Calculated properties

* CdGa2Mg5 (space group Amm2): PET-OMat-S (machine-learned potential) Debye temperature from elastic constants 248.4 K